Ag₂ZnCdInGa in Pm, 1/1 superlattice by r2SCAN → V/N 19.0 Å³ per atom
IrPtAl₂ in R3̄m, 4/4 superlattice by PBEsol → N(E) within ~0.4 eV of EF 0.364 states/eV per atom